Simulation summary

compound, space group, system, method, remark, result
4H-SiC, P63mc, "Mg on Si's site next to P on C's site, 4H polytype, charge 0, Cs but nearly C3v symmetry, local vibrational mode: the 3rd highest of 4, mostly of atoms other than the defect's Mg, in a phonon gap", r2SCAN meta-GGA, "its lab check passed, but had no case like this", harmonic wavenumber shift on replacing ¹²C with ¹³C at a neighboring site 2.52 Å from the defect Mg atom -19.5 1/cm
cubic Sc2O3, Ia-3, "fluorine-nitrogen pair (F_{O}–N_{O}), charge -1, C1 symmetry, local vibrational mode: the only one, mainly a stretch of Sc-N", r2SCAN meta-GGA, "its lab check passed, but had no case like this; may lie within the host's longitudinal optical band", Δω_harm (¹⁴N → ¹⁵N at the defect N) -13.7 1/cm
wurtzite GaN, P63mc, "B on Ga's site next to In on Ga's site, charge 0, C1 symmetry, local vibrational mode: the highest of 7 found about its light atoms", r2SCAN meta-GGA, "the defect has a further local mode, which wasn't calculated; may lie within the host's longitudinal optical band", harmonic vibrational frequency shift on substituting ¹⁰B for the defect's ¹¹B 19.9 1/cm
MgO, Fm-3m, "Ga on Mg's site next to interstitial H, charge 0, C3v symmetry, local vibrational mode: the highest of 2, mainly a stretch of Ga-H", r2SCAN meta-GGA, -, H→D isotope shift of the defect's harmonic vibrational frequency -666.7 1/cm; ratio of harmonic wavenumbers before and after replacing the H atom in the defect with deuterium 1.402